AlSiCN (Pmn2_1, orthorhombic), temperature: 300
functional: Boltzmann equation in r²SCAN
mean lattice thermal conductivity in r2SCAN at 300 K: 255.5 W/(m K)
lattice thermal conductivity in its worst direction at 300 K by the Boltzmann equation in r2SCAN: 234.51 W/(m K)
ratio of the best direction's lattice thermal conductivity to the worst's at 300 K by the Boltzmann equation in r2SCAN: 1.25
mean width of the phonons, as a share of their frequency, at 300 K by the Boltzmann equation in r2SCAN: 0.18 %
share of the lattice thermal conductivity that is tunnelling between modes at 300 K by the Boltzmann equation in r2SCAN: 0.04 %